{"compound": "H interstitial defect in the vicinity of the orthorhombic HfO₂(100)/a-SiO₂ interface", "system": "1.8 Å from interface 1 in a-SiO₂, bonded to 1 O for q = +1 and to 1 Si for q = -1", "method": "HSE06", "remark": "one site in one model; a metastable level; the H stays a proton, with its electrons on the stack's own atoms; this method missed its lab check; includes rebonding", "vertical level above valence band of orthorhombic HfO2 (charge 0 to -1) [eV]": 6.05, "relaxation energy after the vertical transition (charge 0 to -1) [eV]": 3.75, "mass-weighted displacement ΔQ between the charge states (0/-1) [amu^½ Å]": 9.7}
{"compound": "H interstitial defect in the vicinity of the orthorhombic HfO₂(100)/a-Al₂O₃ interface", "system": "3.6 Å from interface 1 in a-Al₂O₃, bonded to 1 O for q = +1 and to 2 Al for q = -1", "method": "HSE06", "remark": "one site in one model; a metastable level; includes a wider rearrangement of the stack; this method missed its lab check; includes rebonding", "vertical level above valence band of orthorhombic HfO2 (charge 0 to +1) [eV]": 0.55, "relaxation energy after the vertical transition (charge 0 to +1) [eV]": 5.10, "mass-weighted displacement ΔQ between the charge states (+1/0) [amu^½ Å]": 12.1}